Q: What does r²SCAN+rVV10 give for Na3Sn2Bi (space group P4/mmm)?
A: The formation energy is -0.3 eV/atom.

Q: What does r²SCAN give for K2ZnO2 (space group Cmc21)?
A: The formation energy is -1.4 eV/atom.

Q: What does r²SCAN+rVV10 give for Ca7Hg5O6Br12 (space group Pm, monoclinic)?
A: The formation energy is -1.8 eV/atom.

Task: estimate the r²SCAN result for SrLaRh4 (space group F-43m, cubic).
Answer: formation energy -0.5 eV/atom

Q: What does r²SCAN give for Na3PO3S (space group R3c, rhombohedral)?
A: The formation energy is -2.0 eV/atom.

Q: What does r²SCAN give for WOsSi (space group Pnma, orthorhombic)?
A: The formation energy is -0.2 eV/atom.

Task: estimate the r²SCAN result for LiCaSb (space group P6_3/mmc, hexagonal).
Answer: formation energy -1.1 eV/atom

Task: estimate the r²SCAN result for Cs2SnSbAs (space group C2/m, monoclinic).
Answer: formation energy -0.6 eV/atom